Relaxed structures from a DFT study of atomic Cl adsorbed on Si-terminated Mo3Si(110) precovered with 14.8 F per nm²

They can include metastable forms and reference structures, such as a clean host or a free molecule. Learned potentials proposed many of the starting structures, and made any amorphous part.

A slab (ClF20Mo48Si24), relaxed in rev-vdW-DF2 with the first 32 atoms held:
93
Lattice="11.9807 0 0 -3.9936 11.2955 0 0 0 22.5" pbc="T T F"
Si 5.99 0 6
Si 9.984 1.412 6
Si 1.997 2.824 6
Si 5.99 4.236 6
Si -1.997 5.648 6
Si 1.997 7.06 6
Si 5.99 8.472 6
Si -1.997 9.884 6
Mo 0.499 0.706 6.865
Mo 3.494 0.706 6.865
Mo -0.499 3.53 6.865
Mo 8.486 3.53 6.865
Mo 4.493 6.354 6.865
Mo 7.488 6.354 6.865
Mo 0.499 9.178 6.865
Mo 3.494 9.178 6.865
Mo 7.987 0.706 7.729
Mo 5.99 2.118 7.729
Mo 3.994 3.53 7.729
Mo 1.997 4.942 7.729
Mo 0 6.354 7.729
Mo -1.997 7.766 7.729
Mo 7.987 9.178 7.729
Mo 5.99 10.589 7.729
Mo 1.498 2.118 8.594
Mo 10.483 2.118 8.594
Mo 6.489 4.942 8.594
Mo 9.485 4.942 8.594
Mo 2.496 7.766 8.594
Mo 5.491 7.766 8.594
Mo -1.498 10.589 8.594
Mo 1.498 10.589 8.594
Si 4.001 1.445 9.401
Si 7.998 2.815 9.438
Si -0.011 4.245 9.438
Si 3.986 5.615 9.401
Si 7.981 7.08 9.438
Si 0.001 8.454 9.403
Si 3.993 9.901 9.403
Si -3.987 11.275 9.438
Mo 9.466 0.646 10.394
Mo 6.534 0.783 10.371
Mo 5.456 3.48 10.396
Mo 2.531 3.58 10.396
Mo 1.453 6.276 10.371
Mo -1.479 6.414 10.394
Mo -2.537 9.121 10.351
Mo 6.531 9.234 10.35
Mo -0.01 2.109 11.048
Mo 7.997 4.951 11.049
Mo 3.964 7.726 11.027
Mo 0.03 10.629 11.026
Mo 1.98 0.747 11.14
Mo 6.007 6.314 11.14
Mo 1.997 9.178 11.15
Mo 9.984 3.529 11.184
Mo -0.424 7.984 11.948
Mo 4.419 10.37 11.948
Mo 4.447 1.888 11.965
Mo 7.508 2.29 12.007
Mo 0.479 4.769 12.007
Mo 3.54 5.171 11.965
Mo 8.385 7.777 12.085
Mo 7.59 10.578 12.085
Si 5.732 8.3 12.749
Si -1.736 10.056 12.75
Si 2.021 7.643 13.21
Si 1.98 10.711 13.211
Si 1.88 1.964 13.34
Si 10.213 2.018 13.27
Si 9.754 5.042 13.27
Si 6.108 5.095 13.34
F 5.866 1.113 13.558
F 2.122 5.944 13.559
F 10.554 0.407 13.701
F 1.427 3.542 13.705
F 6.56 3.518 13.706
F 9.414 6.653 13.702
F 8.628 1.845 13.868
F 3.477 2.218 13.917
F 4.511 4.841 13.916
F -0.641 5.214 13.867
F 0.436 7.662 13.927
F 3.565 10.693 13.927
Cl 7.992 9.179 14.12
F 5.442 8.143 14.33
F -1.44 10.217 14.33
F 2.821 8.07 14.525
F 1.181 10.281 14.527
F 1.274 1.246 14.631
F 10.924 2.628 14.571
F 9.044 4.431 14.571
F 6.713 5.814 14.631

A slab (ClF20Mo48Si24), relaxed in rev-vdW-DF2 with the first 32 atoms held:
93
Lattice="11.9807 0 0 -3.9936 11.2955 0 0 0 22.5" pbc="T T F"
Si 5.99 0 6
Si 9.984 1.412 6
Si 1.997 2.824 6
Si 5.99 4.236 6
Si -1.997 5.648 6
Si 1.997 7.06 6
Si 5.99 8.472 6
Si -1.997 9.884 6
Mo 0.499 0.706 6.865
Mo 3.494 0.706 6.865
Mo -0.499 3.53 6.865
Mo 8.486 3.53 6.865
Mo 4.493 6.354 6.865
Mo 7.488 6.354 6.865
Mo 0.499 9.178 6.865
Mo 3.494 9.178 6.865
Mo 7.987 0.706 7.729
Mo 5.99 2.118 7.729
Mo 3.994 3.53 7.729
Mo 1.997 4.942 7.729
Mo 0 6.354 7.729
Mo -1.997 7.766 7.729
Mo 7.987 9.178 7.729
Mo 5.99 10.589 7.729
Mo 1.498 2.118 8.594
Mo 10.483 2.118 8.594
Mo 6.489 4.942 8.594
Mo 9.485 4.942 8.594
Mo 2.496 7.766 8.594
Mo 5.491 7.766 8.594
Mo -1.498 10.589 8.594
Mo 1.498 10.589 8.594
Si 4.004 1.414 9.412
Si 7.982 2.794 9.414
Si 0.012 4.258 9.411
Si 3.978 5.628 9.409
Si 7.964 7.065 9.443
Si 0.005 8.458 9.406
Si 7.962 11.284 9.408
Si 3.993 9.894 9.457
Mo -2.553 9.138 10.276
Mo 9.426 0.627 10.428
Mo 6.548 0.745 10.408
Mo 5.434 3.442 10.382
Mo 2.525 3.579 10.39
Mo 1.466 6.285 10.39
Mo -1.485 6.416 10.369
Mo 6.533 9.21 10.424
Mo -0.012 2.131 11.014
Mo 7.953 4.923 11.029
Mo 1.976 0.718 11.14
Mo 9.981 3.576 11.102
Mo 5.966 6.265 11.129
Mo 3.981 7.776 11.065
Mo -0.032 10.587 11.065
Mo 1.989 9.156 11.2
Mo -0.502 7.98 11.939
Mo 4.432 1.875 11.968
Mo 7.555 2.321 11.973
Mo 0.459 4.736 11.987
Mo 3.512 5.164 11.968
Mo 8.5 7.722 11.978
Mo 7.561 10.793 12.027
Mo 4.57 10.315 12.144
Si -2.032 9.915 12.784
Si 10.16 1.76 12.885
Si 5.734 7.985 13.002
Si 9.769 4.881 13.296
Si 6.096 4.963 13.298
Si 1.913 7.64 13.264
Si 1.77 10.642 13.27
Si 1.868 1.918 13.364
F 5.684 1.029 13.596
F 2.139 5.956 13.591
F 8.63 1.611 13.729
F 6.512 3.36 13.67
F 1.358 3.485 13.688
F 9.378 6.472 13.685
F 7.277 8.028 13.754
F 3.457 2.259 13.896
F 4.499 4.746 13.889
F -0.634 5.061 13.888
F 0.287 7.539 13.895
F 3.304 10.595 13.979
Cl 6.218 10.518 14.081
F 10.912 2.122 14.274
F 5.001 7.687 14.407
F -1.894 9.958 14.397
F 0.853 10.242 14.52
F 9.099 4.184 14.569
F 6.741 5.592 14.617
F 2.546 8.124 14.646
F 1.359 1.198 14.69

A slab (ClF20Mo48Si24), relaxed in rev-vdW-DF2 with the first 32 atoms held:
93
Lattice="11.9807 0 0 -3.9936 11.2955 0 0 0 22.5" pbc="T T F"
Si 5.99 0 6
Si 9.984 1.412 6
Si 1.997 2.824 6
Si 5.99 4.236 6
Si -1.997 5.648 6
Si 1.997 7.06 6
Si 5.99 8.472 6
Si -1.997 9.884 6
Mo 0.499 0.706 6.865
Mo 3.494 0.706 6.865
Mo -0.499 3.53 6.865
Mo 8.486 3.53 6.865
Mo 4.493 6.354 6.865
Mo 7.488 6.354 6.865
Mo 0.499 9.178 6.865
Mo 3.494 9.178 6.865
Mo 7.987 0.706 7.729
Mo 5.99 2.118 7.729
Mo 3.994 3.53 7.729
Mo 1.997 4.942 7.729
Mo 0 6.354 7.729
Mo -1.997 7.766 7.729
Mo 7.987 9.178 7.729
Mo 5.99 10.589 7.729
Mo 1.498 2.118 8.594
Mo 10.483 2.118 8.594
Mo 6.489 4.942 8.594
Mo 9.485 4.942 8.594
Mo 2.496 7.766 8.594
Mo 5.491 7.766 8.594
Mo -1.498 10.589 8.594
Mo 1.498 10.589 8.594
Si 4 1.414 9.418
Si 7.984 2.787 9.423
Si 0.001 4.249 9.408
Si 3.984 5.617 9.401
Si -0.006 8.454 9.403
Si 4.005 9.884 9.441
Si 7.967 11.284 9.415
Si 7.954 7.077 9.453
Mo -2.548 9.139 10.286
Mo 9.424 0.633 10.427
Mo 6.532 0.74 10.406
Mo 5.446 3.449 10.389
Mo 2.522 3.569 10.389
Mo 1.447 6.266 10.366
Mo -1.48 6.408 10.368
Mo 6.53 9.25 10.45
Mo -0.014 2.132 11.016
Mo 7.958 4.918 11.035
Mo 3.953 7.723 11.034
Mo 9.977 3.566 11.111
Mo 1.973 9.121 11.15
Mo -0.02 10.586 11.091
Mo 1.971 0.723 11.157
Mo 5.976 6.269 11.15
Mo 4.43 1.893 11.97
Mo 7.577 2.29 11.995
Mo 0.454 4.746 11.992
Mo 3.521 5.165 11.955
Mo 8.575 7.685 12.007
Mo -0.474 7.96 11.952
Mo 4.335 10.39 12.03
Mo 7.595 10.85 12.118
Si 6.058 8.249 12.718
Si -1.978 9.906 12.789
Si 10.233 1.722 12.936
Si 1.966 7.618 13.231
Si 1.65 10.747 13.215
Si 9.778 4.873 13.31
Si 6.065 5.021 13.347
Si 1.879 1.945 13.374
F 2.106 5.912 13.549
F 5.598 1.115 13.668
F 8.711 1.502 13.738
F 6.554 3.439 13.688
F 1.329 3.502 13.675
F 9.422 6.486 13.692
F 7.282 7.975 13.845
F 5.013 8.915 13.809
F 3.461 2.362 13.867
F 4.463 4.763 13.899
F -0.635 5.071 13.91
F 0.369 7.574 13.919
F 3.237 10.724 13.869
F 10.912 2.337 14.277
F -1.805 9.981 14.395
Cl 7.088 10.769 14.389
F 0.899 10.214 14.525
F 9.046 4.23 14.576
F 2.731 8.031 14.572
F 1.448 1.272 14.747
F 6.609 5.683 14.694

A slab (ClF20Mo48Si24), relaxed in rev-vdW-DF2 with the first 32 atoms held:
93
Lattice="11.9807 0 0 -3.9936 11.2955 0 0 0 22.5" pbc="T T F"
Si 5.99 0 6
Si 9.984 1.412 6
Si 1.997 2.824 6
Si 5.99 4.236 6
Si -1.997 5.648 6
Si 1.997 7.06 6
Si 5.99 8.472 6
Si -1.997 9.884 6
Mo 0.499 0.706 6.865
Mo 3.494 0.706 6.865
Mo -0.499 3.53 6.865
Mo 8.486 3.53 6.865
Mo 4.493 6.354 6.865
Mo 7.488 6.354 6.865
Mo 0.499 9.178 6.865
Mo 3.494 9.178 6.865
Mo 7.987 0.706 7.729
Mo 5.99 2.118 7.729
Mo 3.994 3.53 7.729
Mo 1.997 4.942 7.729
Mo 0 6.354 7.729
Mo -1.997 7.766 7.729
Mo 7.987 9.178 7.729
Mo 5.99 10.589 7.729
Mo 1.498 2.118 8.594
Mo 10.483 2.118 8.594
Mo 6.489 4.942 8.594
Mo 9.485 4.942 8.594
Mo 2.496 7.766 8.594
Mo 5.491 7.766 8.594
Mo -1.498 10.589 8.594
Mo 1.498 10.589 8.594
Si 3.997 1.449 9.402
Si 7.959 2.814 9.419
Si 0.028 4.245 9.419
Si 3.99 5.611 9.402
Si 8.006 7.078 9.42
Si -0.008 8.46 9.421
Si 4.001 9.896 9.422
Si 7.968 11.278 9.419
Mo 9.459 0.623 10.41
Mo 6.559 0.752 10.402
Mo 5.438 3.425 10.419
Mo 2.549 3.635 10.418
Mo 1.428 6.307 10.402
Mo -1.472 6.437 10.409
Mo -2.54 9.128 10.409
Mo 6.534 9.227 10.41
Mo 1.977 0.707 11.036
Mo 9.984 3.53 11.013
Mo 6.011 6.353 11.036
Mo -0.043 2.096 11.127
Mo 8.03 4.964 11.129
Mo 3.982 7.741 11.057
Mo 1.997 9.177 11.108
Mo 0.012 10.614 11.058
Mo 4.317 1.839 12.022
Mo 7.73 2.234 11.988
Mo 0.258 4.825 11.988
Mo 3.671 5.221 12.022
Mo -0.374 7.946 11.989
Mo 4.367 10.409 11.989
Mo 8.25 7.698 12.071
Mo 7.725 10.657 12.07
Si 1.863 2.799 12.695
Si 6.124 4.261 12.695
Si 5.654 8.009 12.98
Si -1.662 10.346 12.98
Si 2.385 7.602 13.208
Si 1.609 10.753 13.208
Si 10.65 1.883 13.3
Si 9.315 5.177 13.302
F 9 1.636 13.688
F -1.014 5.424 13.687
F -1.297 8.841 13.749
F 5.289 9.514 13.748
F 5.244 1.054 13.78
F 3.085 2.436 13.822
F 6.766 3.131 13.814
F 1.221 3.928 13.814
F 4.902 4.625 13.822
F 2.743 6.005 13.779
F 0.787 7.347 13.779
F 3.207 11.008 13.779
F 11.043 0.395 13.969
F 8.923 6.665 13.972
Cl 7.987 9.178 14.026
F 5.663 7.2 14.38
F -1.66 11.156 14.38
F 2.991 8.304 14.519
F 1.004 10.049 14.518
F -0.939 2.756 14.583
F 8.926 4.303 14.584

A slab (F20Mo48Si24), relaxed in rev-vdW-DF2 with the first 32 atoms held:
92
Lattice="11.9807 0 0 -3.9936 11.2955 0 0 0 22.5" pbc="T T F"
Si 5.99 0 6
Si 9.984 1.412 6
Si 1.997 2.824 6
Si 5.99 4.236 6
Si -1.997 5.648 6
Si 1.997 7.06 6
Si 5.99 8.472 6
Si -1.997 9.884 6
Mo 0.499 0.706 6.865
Mo 3.494 0.706 6.865
Mo -0.499 3.53 6.865
Mo 8.486 3.53 6.865
Mo 4.493 6.354 6.865
Mo 7.488 6.354 6.865
Mo 0.499 9.178 6.865
Mo 3.494 9.178 6.865
Mo 7.987 0.706 7.729
Mo 5.99 2.118 7.729
Mo 3.994 3.53 7.729
Mo 1.997 4.942 7.729
Mo 0 6.354 7.729
Mo -1.997 7.766 7.729
Mo 7.987 9.178 7.729
Mo 5.99 10.589 7.729
Mo 1.498 2.118 8.594
Mo 10.483 2.118 8.594
Mo 6.489 4.942 8.594
Mo 9.485 4.942 8.594
Mo 2.496 7.766 8.594
Mo 5.491 7.766 8.594
Mo -1.498 10.589 8.594
Mo 1.498 10.589 8.594
Si 3.994 1.429 9.41
Si 7.977 2.805 9.423
Si 0.003 4.246 9.425
Si 3.989 5.625 9.416
Si 7.971 7.064 9.434
Si 0.002 8.451 9.399
Si 3.98 9.893 9.44
Si -3.99 11.285 9.431
Mo -2.539 9.104 10.29
Mo 9.443 0.648 10.365
Mo 6.518 0.769 10.381
Mo 5.439 3.469 10.39
Mo 2.522 3.583 10.403
Mo 1.459 6.278 10.381
Mo -1.481 6.399 10.383
Mo 6.522 9.228 10.352
Mo 7.973 4.933 11.03
Mo -0.035 2.117 11.051
Mo 9.967 3.538 11.124
Mo 3.972 7.748 11.068
Mo -0.017 10.597 11.057
Mo 1.969 0.732 11.153
Mo 6 6.328 11.167
Mo 1.981 9.153 11.169
Mo -0.459 7.966 11.941
Mo 4.441 1.889 11.958
Mo 7.533 2.276 11.992
Mo 0.454 4.756 11.999
Mo 3.53 5.186 11.976
Mo 8.456 7.721 11.986
Mo 4.477 10.407 11.996
Mo 7.532 10.653 12.041
Si -1.916 9.947 12.727
Si 10.141 1.445 12.902
Si 5.783 8.371 12.915
Si 1.955 7.605 13.22
Si 1.874 10.659 13.232
Si 9.751 4.882 13.314
Si 1.899 1.911 13.387
Si 6.102 5.086 13.353
F 5.786 1.063 13.566
F 2.089 5.899 13.57
F 8.6 1.574 13.743
F 1.29 3.44 13.71
F 6.552 3.486 13.672
F 9.271 6.462 13.705
F 7.354 8.881 13.663
F 3.492 2.335 13.877
F 4.514 4.855 13.937
F -0.656 5.131 13.888
F 0.346 7.582 13.907
F 3.409 10.591 13.96
F 10.917 1.766 14.296
F -1.974 9.924 14.345
F 5.253 7.945 14.379
F 0.955 10.265 14.487
F 9.15 4.142 14.596
F 6.769 5.739 14.648
F 2.677 8.049 14.573
F 1.485 1.179 14.737
